Compound; Case; Theory; Remark; Energy of substitution with Ir and Ta chemical potentials taken from the bulk elements [eV]
Ir on Ta's site in amorphous Ta2N; mean over sites; r2SCAN meta-GGA; "not checked against measurements; a learned potential made the glass"; 1.33